Compound & Symmetry & System & Method & E_form [eV] \\
\hline
Cd6 S1 Se2 Te3 & Pmm2 & neutral Te self-interstitial, 24-atom cell, from the pure elements & MACE-MPA-0 (machine-learned potential) & 1.46 \\